{"compound": "Ba2YFeO6", "space_group": "Fm-3m", "method": "r²SCAN", "D_calc [g cm⁻³]": 6.24, "energy relative to competing phases [meV/atom]": -13, "cohesive energy (E_coh) [eV/atom]": 5.73}
{"compound": "lanthanum nitride (LaN)", "space_group": "R3m", "method": "BEEF-vdW", "D_calc [g cm⁻³]": 6.68, "observed": "LaN (cubic, Fm-3m): density 6.85 g/cm³ (theoretical (fully dense) density)"}
{"compound": "Ruddlesden–Popper Cs2SnI2Cl2", "method": "vdW-DF-cx", "D_calc [g cm⁻³]": 4.05, "energy relative to competing phases [meV/atom]": -7}
{"compound": "DyNi2B2", "space_group": "C2/c", "method": "r²SCAN", "D_calc [g cm⁻³]": 8.38, "energy relative to competing phases [meV/atom]": -30, "total DOS at the Fermi energy [per eV per atom]": 0.45}